First-principles data

With DFT-PBEsol, we obtain for triclinic ordered Mg0.2Zn0.2Cd0.6Te [#1] a calculated bandgap of 1.08 eV.